Computed values

- CH₃I(ads) on Ni₂Al₃(101̄1) with Al termination: detailed balance with unit sticking on RPBE//rev-vdW-DF2 (remark: the same calculation in rev-vdW-DF2 missed its lab check on binding energies) desorption rate constant at 200 °C, log10(k/s⁻¹) 13.0, desorption rate constant at 300 °C, log10(k/s⁻¹) 13.2, desorption rate constant at 400 °C, log10(k/s⁻¹) 13.3